Calculated properties

Crystal & Space group & System & Method & CBM depth below vacuum [eV] \\
\hline
Hf$_{3}$S$_{2}$Se$_{2}$Te$_{2}$ & C2/m, #12 & 2D slab, layer count 1 & r2SCAN+D3(BJ) & 4.92 \\
ordered K$_{0.8}$Na$_{0.2}$Cl & C2/m, #12 & (100) surface plane, slab thickness = 12.8 Å & HSE06 & 1.07 \\